| Crystal | Space group | Functional | Remark | Result |
|---|---|---|---|---|
| ScInAl2O6 | P-3m1, No. 164 | DFT (PBEsol) | - | lowest optical phonon frequency at Γ (imaginary shown as negative) 109.5 cm^-1; average high-frequency dielectric constant 4.027 |
| CdCrSe2 | R3m, No. 160 | PET-OMat-S (machine-learned potential) | - | lowest optical phonon frequency at Γ (imaginary shown as negative) 31.14 cm^-1 |
| InGaNAs | P3m1, No. 156 | DFT (PBEsol) | - | lowest optical phonon frequency at Γ (imaginary shown as negative) 67.62 cm^-1 |
| CdHg2STe2 | P3m1, No. 156 | Stillinger-Weber (force field) | - | lowest optical phonon frequency at Γ (imaginary shown as negative) 34.97 cm^-1 |
| ordered InP0.2As0.8 | R3m, No. 160 | DFT (PBEsol) | - | lowest optical phonon frequency at Γ (imaginary shown as negative) 31.22 cm^-1 |
| ordered GaSe0.25S0.75 | Cm, No. 8 | PBE+D3(BJ) | - | lowest optical phonon frequency at Γ (imaginary shown as negative) 65.19 cm^-1 |
| ordered Hf0.5Ti0.5Ge0.5Si1.5 | C2, No. 5 | PET-OMat-S (machine-learned potential) | - | lowest optical phonon frequency at Γ (imaginary shown as negative) 119.1 cm^-1 |
| MgFeB4 | P6/mmm, No. 191 | SevenNet-l3i5 (machine-learned potential) | - | lowest optical phonon frequency at Γ (imaginary shown as negative) 113.8 cm^-1 |
| SnSi2Ge3 | P3m1 | PET-OMAD-S (machine-learned potential) | - | lowest optical phonon frequency at Γ (imaginary shown as negative) 43.64 cm^-1 |
| ordered FeSe0.5Te0.5 | P-6m2, No. 187 | PET-OMat-S (machine-learned potential) | - | lowest optical phonon frequency at Γ (imaginary shown as negative) 83.42 cm^-1 |
| MoFeAl | I4mm, No. 107 | DFT (PBEsol) | - | lowest optical phonon frequency at Γ (imaginary shown as negative) 248.0 cm^-1 |
| WGeSi | I4mm, No. 107 | PET-OMAD-S (machine-learned potential) | - | lowest optical phonon frequency at Γ (imaginary shown as negative) 183.2 cm^-1 |
| ordered Hf0.5Ti0.5Si2 | Amm2, No. 38 | PET-OMAD-S (machine-learned potential) | - | lowest optical phonon frequency at Γ (imaginary shown as negative) 152.1 cm^-1 |
| Hf5CN4 | I4/m, No. 87 | MACE-MPA-0 (machine-learned potential) | - | lowest optical phonon frequency at Γ (imaginary shown as negative) 110.5 cm^-1 |
| ordered AlP0.5As0.5 | R3m, No. 160 | DFT (PBEsol) | - | lowest optical phonon frequency at Γ (imaginary shown as negative) 85.09 cm^-1 |
| ordered Mg0.25Cd0.25Zn0.5O | P3m1, No. 156 | MACE-MPA-0 (machine-learned potential) | - | lowest optical phonon frequency at Γ (imaginary shown as negative) 48.75 cm^-1 |
| AuAlO2 | R-3m | MACE-MPA-0 (machine-learned potential) | - | lowest optical phonon frequency at Γ (imaginary shown as negative) 120.1 cm^-1 |
| Cd2HgSeTe2 | Imm2, No. 44 | Stillinger-Weber (force field) | - | lowest optical phonon frequency at Γ (imaginary shown as negative) 54.88 cm^-1 |
| InGaNSb | R3m | PW91 | - | lowest optical phonon frequency at Γ (imaginary shown as negative) 57.98 cm^-1 |
| Ga4AlAs4Sb | Cm | MACE-MPA-0 (machine-learned potential) | - | lowest optical phonon frequency at Γ (imaginary shown as negative) 49.84 cm^-1 |
| GeSb2Se4 | R3m | DFT-LDA | - | lowest optical phonon frequency at Γ (imaginary shown as negative) 47.25 cm^-1 |
| AuAgIn | R3m, No. 160 | MACE-MPA-0 (machine-learned potential) | - | lowest optical phonon frequency at Γ (imaginary shown as negative) 59.88 cm^-1 |
| Pd2Ni3 | I4/mmm | SevenNet-l3i5 (machine-learned potential) | doubtful: it relaxed to a cell whose proportions differ from the given one's by over 8% | lowest optical phonon frequency at Γ (imaginary shown as negative) 73.17 cm^-1 |
| Ni2GeSi | Pmn21 | SevenNet-0 (machine-learned potential) | - | lowest optical phonon frequency at Γ (imaginary shown as negative) 91.62 cm^-1 |